{"formula": "MgCuP", "sg": "Pnma", "xc": "r2SCAN", "elastic constant (C11) [GPa]": 197, "elastic constant (C12) [GPa]": 41.6, "elastic constant (C13) [GPa]": 55.7, "elastic constant (C22) [GPa]": 192, "elastic constant (C23) [GPa]": 73.2, "elastic constant (C33) [GPa]": 181}
{"formula": "NASICON-type NaHf2(AsO4)3", "xc": "r2SCAN", "elastic constant (C11) [GPa]": 173, "elastic constant (C12) [GPa]": 81.8, "elastic constant (C13) [GPa]": 53.2, "elastic constant (C33) [GPa]": 103, "elastic constant (C44) [GPa]": 47.3, "elastic constant (C14) [GPa]": -6.9}
{"formula": "TlCuThSe3", "sg": "Cmcm", "xc": "r²SCAN+rVV10", "elastic constant (C11) [GPa]": 86.9, "elastic constant (C12) [GPa]": 26.9, "elastic constant (C13) [GPa]": 17.7, "elastic constant (C22) [GPa]": 40.3, "elastic constant (C23) [GPa]": 23.2, "elastic constant (C33) [GPa]": 107}
{"formula": "Ba2PtO3", "sg": "Immm", "xc": "r2SCAN", "elastic constant (C11) [GPa]": 132, "elastic constant (C12) [GPa]": 53.5, "elastic constant (C13) [GPa]": 67.6, "elastic constant (C22) [GPa]": 275, "elastic constant (C23) [GPa]": 43.9, "elastic constant (C33) [GPa]": 200}
{"formula": "Nb4W3Mo2", "sg": "P-3m1", "xc": "r2SCAN", "elastic constant (C11) [GPa]": 363, "elastic constant (C12) [GPa]": 177, "elastic constant (C13) [GPa]": 191, "elastic constant (C33) [GPa]": 342, "elastic constant (C44) [GPa]": 114, "elastic constant (C14) [GPa]": 26.8}
{"formula": "Co2Ni8Ir", "sg": "C2/m", "xc": "r2SCAN", "elastic constant (C44) [GPa]": 161, "elastic constant (C55) [GPa]": 82.2, "elastic constant (C66) [GPa]": 155, "elastic constant (C15) [GPa]": -21.3, "elastic constant (C25) [GPa]": -15.0, "elastic constant (C35) [GPa]": 31.1}
{"formula": "Ca2Pd2Ag", "sg": "Immm", "xc": "r2SCAN", "elastic constant (C44) [GPa]": 18.1, "elastic constant (C55) [GPa]": 21.3, "elastic constant (C66) [GPa]": 35.8}
{"formula": "Cu4Au4Ga", "sg": "I4/mmm", "xc": "r2SCAN", "elastic constant (C11) [GPa]": 160, "elastic constant (C12) [GPa]": 140, "elastic constant (C13) [GPa]": 143, "elastic constant (C33) [GPa]": 154, "elastic constant (C44) [GPa]": 48.3, "elastic constant (C66) [GPa]": 33.6}
{"formula": "AgSn2Sb", "sg": "R-3m", "xc": "r²SCAN+rVV10", "elastic constant (C11) [GPa]": 86.8, "elastic constant (C12) [GPa]": 41.5, "elastic constant (C13) [GPa]": 56.0, "elastic constant (C33) [GPa]": 67.8, "elastic constant (C44) [GPa]": 41.6, "elastic constant (C14) [GPa]": 21.7}
{"formula": "Zn2InPN4", "sg": "Pmn21", "xc": "r2SCAN", "elastic constant (C44) [GPa]": 70.2, "elastic constant (C55) [GPa]": 84.3, "elastic constant (C66) [GPa]": 91.4}
{"formula": "Bi3ZrNbO9", "sg": "P21", "xc": "r2SCAN", "elastic constant (C44) [GPa]": 47.5, "elastic constant (C55) [GPa]": 59.6, "elastic constant (C66) [GPa]": 62.5, "elastic constant (C15) [GPa]": -1.2, "elastic constant (C25) [GPa]": 0.0, "elastic constant (C35) [GPa]": -3.7}
{"formula": "Ba2PN3", "sg": "P-1", "xc": "r2SCAN", "elastic constant (C11) [GPa]": 119, "elastic constant (C12) [GPa]": 40.0, "elastic constant (C13) [GPa]": 49.6, "elastic constant (C22) [GPa]": 164, "elastic constant (C23) [GPa]": 59.0, "elastic constant (C33) [GPa]": 160}
{"formula": "Mg2Rh3Ga", "sg": "P4/mmm", "xc": "r2SCAN", "elastic constant (C11) [GPa]": 252, "elastic constant (C12) [GPa]": 108, "elastic constant (C13) [GPa]": 101, "elastic constant (C33) [GPa]": 226, "elastic constant (C44) [GPa]": 88.8, "elastic constant (C66) [GPa]": 88.6}
{"formula": "MgSO4", "sg": "Cmcm", "xc": "r2SCAN", "elastic constant (C44) [GPa]": 58.2, "elastic constant (C55) [GPa]": 62.3, "elastic constant (C66) [GPa]": 48.7}
{"formula": "Nb6InSn", "sg": "Amm2", "xc": "r2SCAN", "elastic constant (C11) [GPa]": 284, "elastic constant (C12) [GPa]": 144, "elastic constant (C13) [GPa]": 79.8, "elastic constant (C22) [GPa]": 215, "elastic constant (C23) [GPa]": 116, "elastic constant (C33) [GPa]": 268}
{"formula": "MnCrSbF6", "sg": "C2/c", "xc": "r²SCAN+U", "elastic constant (C46) [GPa]": 2.5}
{"formula": "alpha-osmium tetraphosphide", "xc": "r2SCAN", "elastic constant (C11) [GPa]": 292, "elastic constant (C12) [GPa]": 107, "elastic constant (C13) [GPa]": 118, "elastic constant (C22) [GPa]": 302, "elastic constant (C23) [GPa]": 112, "elastic constant (C33) [GPa]": 325}
{"formula": "C3H4CuN3S", "sg": "P21/c", "xc": "r²SCAN+rVV10", "elastic constant (C46) [GPa]": 2.8}
{"formula": "calcium metavanadate", "sg": "C2/m", "xc": "r2SCAN", "elastic constant (C11) [GPa]": 96.7, "elastic constant (C12) [GPa]": 57.8, "elastic constant (C13) [GPa]": 33.5, "elastic constant (C22) [GPa]": 217, "elastic constant (C23) [GPa]": 46.5, "elastic constant (C33) [GPa]": 104}
{"formula": "AgVO(AsO4)", "sg": "C2/c", "xc": "r²SCAN+U", "elastic constant (C11) [GPa]": 148, "elastic constant (C12) [GPa]": 86.0, "elastic constant (C13) [GPa]": 68.2, "elastic constant (C22) [GPa]": 225, "elastic constant (C23) [GPa]": 87.8, "elastic constant (C33) [GPa]": 236}
{"formula": "C10H8CdN6S2", "sg": "Cmce", "xc": "r²SCAN+rVV10", "elastic constant (C11) [GPa]": 31.1, "elastic constant (C12) [GPa]": 8.5, "elastic constant (C13) [GPa]": 21.0, "elastic constant (C22) [GPa]": 24.1, "elastic constant (C23) [GPa]": 0.7, "elastic constant (C33) [GPa]": 32.6}
{"formula": "YCrO4", "sg": "I41/a", "xc": "r²SCAN+U", "elastic constant (C16) [GPa]": 28.5}
{"formula": "Er6MnTe2", "sg": "P-62m", "xc": "r²SCAN+rVV10", "elastic constant (C11) [GPa]": 108, "elastic constant (C12) [GPa]": 51.3, "elastic constant (C13) [GPa]": 39.1, "elastic constant (C33) [GPa]": 88.1, "elastic constant (C44) [GPa]": 51.1}
{"formula": "Ba8SrPt4", "sg": "C2/m", "xc": "r2SCAN", "elastic constant (C11) [GPa]": 31.4, "elastic constant (C12) [GPa]": 12.0, "elastic constant (C13) [GPa]": 10.9, "elastic constant (C22) [GPa]": 35.5, "elastic constant (C23) [GPa]": 13.9, "elastic constant (C33) [GPa]": 30.4}